Calculated properties

| Crystal | Symmetry | Case | Functional | Remark | Result |
|---|---|---|---|---|---|
| Y2Ir3Rh | R-3m | - | MACE-MPA-0 (machine-learned potential) | - | energy of formation -0.79 eV per atom |
| BaSr2Cu | R-3m | (11-20) surface, 6.5 Å film | HSE06 | doubtful: it includes the strain energy of another functional's geometry | surface energy 0.41 J/m² |
| B2 MnPd | Pm-3m | Co substituting for Pd, 1 in 16 | PBEsol | - | density of states within about 0.4 eV of the Fermi level 0.642 states/eV per atom; net spin moment of the cell 0.001 μB; largest spin moment on one atom 3.823 μB |
| Au5Ag6Zn | Immm, #71 | - | PET-OMat-S (machine-learned potential) | - | volume 17.6 Å³ per atom |
| Rb3K2AuBi2 | R-3m, #166 | neutral Rb_{Au} center, 32-atom simulation cell, with respect to the elemental phases | TM | doubtful: it includes the strain energy of another functional's geometry | defect formation energy 1.17 eV |
| IrNiCuAl | - | slab model of the (110) surface, around 8 angstroms thick, outermost aluminum swapped out for gallium | HSE06 | - | calculated band gap 0.00 eV |
| Sc4AsTe3 | Cmmm, #65 | - | r2SCAN | - | lattice constant a 8.262 Å; lattice constant b 11.60 Å; lattice constant c 4.060 Å |
| Ni2B | I4/mcm, #140 | Mn_{Ni} center, 1 of 16 replaced | r2SCAN | - | lattice constant a 4.957 Å; lattice constant c 4.222 Å; mean distance from the doped site to its 15 nearest neighbours 2.476 Å; change in volume per atom 1.368 % |